Formula & Space group & System & Method & Work function [eV] \\
\hline
Hf3ZrIn3(0001) surface & P63/m & 12.5 Å thick film & DFT-HSE06 & 4.18 \\